Q: What does HSE06 give for V_O + H near the interface of a-Al2O3 on a-In3GaZn2O8 (depth in a-Al2O3 = 0.4 Å, relative to interface 2) (remark: one site in one model; one charge is only metastable; the passivant doesn't stay bonded at the defect; a nearby site is lower; a lower state of another sort isn't counted; includes a wider rearrangement of the stack; its depth differs with its charge; this method missed its lab check)?
A: The transition level above valence band of amorphous In3GaZn2O8 (+3/+2) is 3.01 eV.

Q: What does RPBE//rev-vdW-DF2 give for the formation of CN* and H* from adsorbed HCN on (010)-oriented ScSi with Sc/Si surface termination (Miller indices for c < a < b) (remark: the program warned about an electronic state)?
A: The activation barrier from the adsorbed reactant is 0.58 eV and the energy of the transition state relative to the gas-phase reactant is -0.70 eV.

Q: What does r2SCAN + dilute-defect thermodynamics give for the point defect Al_Pt in trigonal intermetallic Pt2Al3 (space group P-3m1, No. 164) (remark: not checked against measurements)?
A: The effective formation energy at low temperature (stoichiometric crystal) is 1.85 eV.

Q: What does ωB97M-V//ωB97X-D3(BJ) give for the gas-phase bond fission of TiBr2 yielding TiBr + Br (remark: not checked against measurements)?
A: The bond dissociation energy at 0 K is 4.29 eV.

Q: What does harmonic transition-state theory on rev-vdW-DF2 give for Br* + NH3* → HBr* + NH2* on Al-terminated Al3Ti(110) (remark: this method missed its lab check on barriers; a lower path, on which other bonds change too, may exist)?
A: The log10 of the backward rate constant in s⁻¹ (300 °C, per site at unit coverages) is 8.8.

Q: What does RPBE//rev-vdW-DF2 give for the CH3CH2CHC/Ru(10-11) adsorption system (remark: the same calculation in rev-vdW-DF2 missed its lab check)?
A: The formation energy (against CH4(g) and H2(g)) is 3.47 eV.

Task: estimate the r2SCAN result for a Zn atom (neighbours O at 1.95, 1.99 and 2.01 Å; H at 1.63 Å; nearest metal Zn at 2.81 Å; 1.63 Å from the defect) at an O vacancy holding one H (charge -1; as H on metal; the missing O was bonded to 4 Zn; nearest metals Zn at 1.8 Å, Zn at 1.9 Å, Zn at 2.2 Å, Zn at 2.8 Å and Zn at 3.4 Å) in amorphous indium-zinc oxide (1:5 In:Zn) (remark: not checked against measurements; a learned potential made the glass; it may ionize in a larger cell; metals trap two of the electrons, and in HSE06 such forms are almost never as stable as charge +1; without the cell's charged background, about 0.2 eV higher per unit of positive charge; with the core hole its sign may differ).
Answer: initial-state Zn 1s binding-energy shift (relative to its element's mean in the defect-free film) 0.36 eV and initial-state Zn 1s binding-energy shift (relative to the same atom without the defect) 0.29 eV

Q: What does PBEsol ΔSCF on r2SCAN+rVV10 geometries give for a surface W atom (bonded to H and 10 W; level with the adsorbate-free surface's top heavy atom; one of 2 alike) beside reacted SiHMe3 (split into C3H9Si (on W) and H (on W)) on bare W(110) (coverage 0.88 per nm²) (remark: its lab check passed, but had no case like this; other products may be lower)?
A: The core-level W 4f7/2 binding energy (from the Fermi level, calibrated to one measured line) is 31.20 eV and the core-level W 4f7/2 binding-energy shift (relative to the substrate's own line) is -0.19 eV.

Task: estimate the B2GP-PLYP-D3(BJ)//ωB97X-D3(BJ) result for the gas-phase dissociative electron attachment e⁻ + In(NHMe)3 → In(NHMe)2⁻ + NHMe (remark: not checked against measurements).
Answer: thermochemical threshold energy at 0 K 0.78 eV

Task: estimate the r2SCAN result for an O atom (bonded to 1 Ga and 2 Zn; 2.71 Å from the defect) at interstitial H (charge +1; as a hydroxyl; nearest metals Zn at 2.2 Å, Zn at 2.4 Å, Ga at 2.4 Å, Zn at 2.5 Å and Zn at 2.5 Å) in amorphous In-Ga-Zn oxide (In:Ga:Zn = 1:3:2) (remark: not checked against measurements; a learned potential made the glass; without the cell's charged background, about 0.2 eV higher per unit of positive charge; with the core hole its sign may differ).
Answer: initial-state O 1s binding-energy shift (relative to its element's mean in the defect-free film) -0.02 eV and initial-state O 1s binding-energy shift (relative to the same atom without the defect) 0.12 eV

Q: What does a collision-limit estimate on r2SCAN-D4//PBE0-D3(BJ) give for the gas-phase reaction SiCl3Br → SiCl2Br + Cl (remark: not checked against measurements)?
A: The log10 of an upper bound on the high-pressure rate constant in s⁻¹ (200 °C) is -30.3, the log10 of an upper bound on the high-pressure rate constant in s⁻¹ (300 °C) is -21.9 and the log10 of an upper bound on the high-pressure rate constant in s⁻¹ (400 °C) is -16.1.

Q: What does HSE06-D3(BJ)//r2SCAN+rVV10 give for a neutral C atom on Si's site in clean Si(001)-2×1, calculated in a cell of four dimers (slab area 1.18 nm² per cell) (remark: its k-points omit Γ, so the gap may be too wide)?
A: The calculated gap of the thin slab with its surface states (with C in the ninth atomic layer) is 0.80 eV, the highest occupied level of the slab (with C in the ninth atomic layer, relative to vacuum) is -5.48 eV and the lowest unoccupied level of the slab (with C in the ninth atomic layer, relative to vacuum) is -4.67 eV.

Q: What does HSE06 give for the point defect Sb_As in zinc-blende AlAs (space group F-43m, No. 216) (neutral charge state)?
A: The on-site force constant of Sb (in any direction) is 11.4 eV/Å².

Q: What does r2SCAN give for an O atom (bonded to 1 In, 1 Ga and 1 Zn; 3.62 Å from the defect) at an O vacancy (charge +2; the missing O was bonded to 1 In and 2 Ga; nearest metals Ga at 2.6 Å, In at 2.7 Å, Ga at 3.1 Å, Ga at 3.3 Å and Zn at 3.4 Å) in amorphous oxide with a metal composition of In:Ga:Zn = 1:4:1 (remark: such values missed their lab check; a learned potential made the glass; includes a lasting rearrangement of the glass)?
A: The quadrupole coupling C_Q of ¹⁷O is 4.67 MHz and the field-gradient asymmetry η is 0.49.

Task: estimate the r2SCAN with HSE06 band edges result for the point defect Cr_Zr in tetragonal ZrO2 (remark: less sure for a partly filled d or f shell; the host's gap may be too narrow; this method missed its lab check).
Answer: transition level above valence band (0/-1) 2.67 eV, transition level below conduction band (0/-1) 3.03 eV, transition level above valence band (-1/-2) 4.64 eV and transition level below conduction band (-1/-2) 1.07 eV

Task: estimate the PBEsol result for cubic InP (indium phosphide) (space group F-43m, No. 216) (under uniaxial tension along [221], all other stress components relaxed).
Answer: true tensile stress (at 15% tensile strain) 10.8 GPa, true tensile stress (at 17.5% tensile strain) 11.5 GPa, true tensile stress (at 20% tensile strain) 11.8 GPa, true tensile stress (at 20.6% tensile strain) 11.8 GPa, true tensile stress (at 21.2% tensile strain) 11.7 GPa and true tensile stress (at 21.9% tensile strain) 11.5 GPa

Task: estimate the ωB97M-V//ωB97X-D3(BJ) result for the gas-phase dissociation Mo(NtBu)Me2⁻ → MoMe2⁻ + NtBu (remark: not checked against measurements; a ground state's spin is unsure).
Answer: dissociation energy at 0 K 4.70 eV

Q: What does r2SCAN+rVV10 give for wurtzite GaN with B on 25% of the cation sites (stress-free, one quasi-random Ga36B12N48 cell, lowest unconstrained path found for polarization reversal in 48 formula units)?
A: The volume per cation site (at the transition state) is 20.41 Å³, the c/a ratio (at the transition state) is 1.693 and the calculated band gap (at the transition state) is 2.87 eV.

Q: What does transition-state theory on r2SCAN+rVV10 give for the reaction Si-F + HF → Si-F + HF of one molecule with one Si-F bond in fluorine-doped silicate glass (SiOF) with 7 at% F (Si36F8O68 supercell) (at one 1.58 Å bond picked for a low transition state, with the attacked Si bonded to F at 1.58, O at 1.60, O at 1.61 and O at 1.61 Å, and the leaving F to Si at 1.58 Å, the 1st of 2 such) (remark: not checked against measurements; the glass is a bond-switching model; may be several orders of magnitude too high; no tunnelling or back reaction)?
A: The log10 of the rate constant in s⁻¹ (once the molecule is beside the bond, 25 °C) is -10.7 and the log10 of the rate per bond in s⁻¹ (in equilibrium with the gas at 1 bar, 25 °C) is -10.9.

Task: estimate the DD-PBE0 on HSE06 geometries result for the point defect Ta_i in monoclinic HfO2 (space group P2_1/c, No. 14) (charge -2, spin 1/2, about C1 symmetry, nucleus: O with 4 Hf at 2.15 to 2.27 Å and 1 Ta at 2.22 Å, 2.22 Å from the atom with the most spin) (remark: this charge is never the stable one; the sign means little, as η is near 1).
Answer: quadrupole coupling eQVzz/h of ¹⁷O 1.76 MHz

Task: estimate the r2SCAN+rVV10 result for one HF molecule on free-standing graphene with a divacancy (dissociated and chemisorbed) (remark: bonds of the sheet break open; one such state, which may not be the lowest).
Answer: distance of its centre of mass from the sheet's mid-plane 1.24 Å, lateral distance of its centre of mass from the defect's centre 1.00 Å, Bader charge of the molecule's atoms together -0.59 e, shortest distance from the molecule's H to the sheet's C 1.08 Å, shortest distance from the molecule's F to the sheet's C 1.36 Å and F-H distance between the molecule's formerly bonded atoms 2.186 Å

Task: estimate the r2SCAN result for an O atom (bonded to 1 In and 3 Zn; 1.71 Å from the defect) at interstitial H (charge -1; as a hydroxyl; nearest metals Zn at 2.1 Å, In at 2.4 Å, Zn at 2.5 Å, Zn at 2.6 Å and Zn at 2.9 Å) in amorphous oxide with a metal composition of In:Ga:Zn = 5:1:6 (remark: such values missed their lab check; a learned potential made the glass; the structure isn't a minimum in HSE06; it may ionize in a larger cell; metals trap two of the electrons, and in HSE06 such forms are almost never as stable as charge +1; includes a lasting rearrangement of the glass).
Answer: quadrupole coupling C_Q of ¹⁷O 2.56 MHz and field-gradient asymmetry η 0.74

Task: estimate the r2SCAN result for polar o-HfO2 with 3.12% of the cations replaced by Ti (no applied stress, Hf31TiO64 quasirandom supercell (one configuration), homogeneous reversal via polar-spacer layer interchange) (remark: not checked against measurements).
Answer: switching barrier 55.0 meV per formula unit, energy of the reversed state relative to the start, with the dopants left in place 0.0 meV per formula unit and spontaneous polarization (half the charge switched along c) 51.8 μC/cm²

Task: estimate the r2SCAN-D4/SMD//B3LYP-D4 with no outer waters result for the aqueous conversion of [As(C2O4)(OH)] (trigonal pyramidal, singlet, ligand bound by 2 carboxyl O) to [As(C2HO4)(OH)2] (trigonal pyramidal, singlet, ligand bound by 1 carboxyl O, protonated at carboxyl O) (balanced by liquid water; ligand, in any protonation state: oxalate) (remark: not checked against measurements).
Answer: standard Gibbs energy change at 25 °C 7.3 kJ/mol

Q: What does HSE06 on r2SCAN+rVV10 geometries give for wurtzite-type AlN with magnesium substituted on 4.17% and zirconium on 4.17% of the cation sites (stress-free, one Al44Mg2Zr2N48 SQS, homogeneous ferroelectric reversal along the path through the layered-hexagonal nonpolar reference) (remark: not checked against measurements)?
A: The switching barrier is 186.3 meV per formula unit.

Task: estimate the a collision-limit estimate on ωB97M-V//PBE0-D3(BJ) result for the gas-phase reaction IrCp(CO)(py) → IrCp(py) + CO (py: pyridine) (remark: not checked against measurements).
Answer: log10 of an upper bound on the high-pressure rate constant in s⁻¹ (200 °C) 5.8, log10 of an upper bound on the high-pressure rate constant in s⁻¹ (300 °C) 7.8 and log10 of an upper bound on the high-pressure rate constant in s⁻¹ (400 °C) 9.1

Q: What does ωB97M-V//ωB97X-D3(BJ) give for gaseous Zr(MeCp)(OMe) (name: methoxo(methylcyclopentadienyl)zirconium) (remark: the singlet is spin-contaminated, so the true gap is probably about twice this)?
A: The electronic energy of the singlet relative to the triplet is 0.08 eV.

Task: estimate the r2SCAN+rVV10 result for the reaction N-GaMe2* + H → N-GaMe* + CH4 (ligand's removal by a hydrogen atom; following N-H* + GaMe3 → N-GaMe2* + CH4; the grafted Ga is bonded to one N and one NH2 of the surface) on GaN(10-10), outermost Ga atoms each bonded to one NH2, outermost N atoms each bonded to one H (periodic surface cell, 0.99 nm²) (remark: the saddle covers only part of the step; the saddle may be that of another motion).
Answer: H-C distance at the transition state (a bond that the reaction forms) 2.61 Å, Ga-C distance at the transition state (a bond that the reaction breaks) 2.00 Å and lower bound on the transition state's imaginary frequency 140 cm-1

Q: What does transition-state theory on ωB97M-V//r2SCAN+rVV10 give for the etch step (*Si)SiF3 + H2O(g) → *SiH + SiF3(OH)(g) (H2O breaking the last Si-Si back bond) on Si(111) whose top-layer Si atoms each carry one H (1.15 nm^2 surface supercell) (remark: r2SCAN+rVV10 missed its lab check on barriers)?
A: The log10 of the rate of crossing the barrier in s⁻¹ (from the gas at 1 Torr, per free site, 25 °C) is -21.0, the log10 of the rate of crossing the barrier in s⁻¹ (from the gas at 1 Torr, per free site, 250 °C) is -11.0, the log10 of the rate of crossing the barrier in s⁻¹ (from the gas at 1 Torr, per free site, 600 °C) is -5.5, the log10 of the rate constant of crossing the barrier in s⁻¹ (from the adsorbed state, 25 °C) is -14.6 and the log10 of the rate constant of crossing the barrier in s⁻¹ (from the adsorbed state, 250 °C) is -3.6.

Task: estimate the r2SCAN result for W substituting for Al at the Σ3 (111)[1-10] symmetric tilt grain boundary in CsCl-type RuAl (one solute atom per 0.62 nm²) (remark: not checked against measurements; the fracture surfaces are metastable).
Answer: Rice-Wang change in the work of separation per solute atom (negative if embrittling) (solute at its most stable site on either fracture surface) -0.60 eV, change in the work of separation per area (solute at its most stable site on either fracture surface) -0.16 J/m² and free-surface segregation energy from a substitutional site in bulk RuAl (negative if bound) (solute at its most stable site on either fracture surface) 0.09 eV

Task: estimate the a collision-limit estimate on PBE0-D3(BJ) result for the gas-phase reaction MoCl3(NMe2)2 → MoCl2(NMe2)2 + Cl (remark: not checked against measurements; a ground state's spin is unsure).
Answer: log10 of an upper bound on the high-pressure rate constant in s⁻¹ (200 °C) -15.2, log10 of an upper bound on the high-pressure rate constant in s⁻¹ (300 °C) -9.8 and log10 of an upper bound on the high-pressure rate constant in s⁻¹ (400 °C) -6.0

Task: estimate the PBE0-D3(BJ)//ωB97X-D3(BJ) result for the dipolar dissociation (DD) channel e⁻ + SiH2Br → H⁻ + [SiHBr]⁺ + e⁻ (gas phase) (remark: not checked against measurements).
Answer: thermochemical threshold energy at 0 K 10.85 eV